{"compound": "interstitial H near the interface of amorphous HfO2 on amorphous In2O3", "system": "2.1 Å into the amorphous HfO2 from interface 1, bonded to 1 O at charge +1, bonded to 2 Hf + 1 In at charge -1", "method": "TASK", "remark": "one site in one model; shallow levels aren't counted", "stable charge state across the a-In2O3 band gap [e]": 1}